first intermediate in the aqueous cleavage of the Ge-Ge bond of Ge(OH)3-GeH3 (a cluster model of germanium) by HF with H3O⁺, 3 further explicit waters, etchant at 1 mol/L, its parts already together, associative path; at this point: adduct / ωB97M-V/SMD//B3LYP-D4 / Wiberg bond order between the central Ge and the leaving Ge 0.91 / net atomic charge of the germanium centre from intrinsic atomic orbitals 1.36 e / IAO atomic charge on the departing Ge atom 0.34 e / new-bond Ge–F Wiberg index 0.55